gaseous Sc(vinyl)3⁺, doublet, rearranged, cation of: trivinylscandium
functional: ωB97X-D3(BJ)
Hirshfeld atomic charge of Sc: 0.75 e
Hirshfeld spin density on Sc: 0.38

gaseous ScCl2(NMe2)⁺, doublet, cation of: dichloro(dimethylamido)scandium
functional: ωB97X-D3(BJ)
Hirshfeld atomic charge of Sc: 0.85 e
partial charge per Cl atom (Hirshfeld): -0.15 e
net Hirshfeld charge on the dimethylamide ligand: 0.44 e
Hirshfeld spin density on Sc: 0.05
Hirshfeld ρ<sub>s</sub> per Cl atom: 0.00
NMe2 Hirshfeld spin population: 0.95

gaseous ScCl2(NEt2), name: dichloro(diethylamido)scandium
functional: ωB97X-D3(BJ)
Hirshfeld atomic charge of Sc: 0.54 e
partial charge per Cl atom (Hirshfeld): -0.30 e
Hirshfeld fragment charge q(NEt2): 0.06 e